{"formula": "MoWS4", "sg": "P-3m1", "xc": "DFT (LDA)", "remark": "doubtful: it includes the strain energy of another functional's geometry", "formation energy from the elements [eV atom⁻¹]": -1.23}
{"formula": "CuCrAsI", "sg": "R3m", "case": "+1% biaxial strain in the (0001) plane", "xc": "DFT-PBE", "unit cell dimension a [Å]": 3.949, "cell parameter along the c axis [Å]": 20.51, "mass per unit volume [g/cc]": 5.708, "mean nearest-neighbour distance [Å]": 2.455, "shortest I nearest-neighbour distance [Å]": 2.683, "largest I–ligand distance in the first coordination shell [Å]": 2.683}